[DFT-r2SCAN] AlNi2TaGe2 (I4mm) (remark: doubtful: the cell and its end members may not have kept one structure): excess enthalpy over a mechanical mixture of P4/mmm TaNi2Al3 and P4/mmm TaNi2Ge3 = -24.67 meV atom⁻¹